DFT results

We ran DFT-HSE06 on an Au1 Cs2 Cu1 I6(1 0 0) slab in I4/mmm, no. 139 (slab thickness = 4.0 Å) and found that its ⟨dNN⟩ is 2.839 angstrom, its slab thickness between the outermost nuclei is 3.746 angstrom and its minimum interatomic distance is 2.406 angstrom.